Simulation summary

- free-standing (0001) La2O3 slab (hexagonal, P-3m1) comprising 6 cation layers, indexed on a 3.9 × 3.9 × 6.1 Å cell, 2×2 cell, bare, doped with 2 Sr for La and 1 O vacancy per 53 Å² cell, dopants in the outermost cation layer: r2SCAN on r2SCAN+rVV10 geometries (remark: not checked against measurements) solution energy (taking up rock-salt SrO and giving off hexagonal La2O3) 0.491 eV per Sr, dopant-induced shift in the vacuum-level step ΔE_vac (dopant side minus far side) -0.25 eV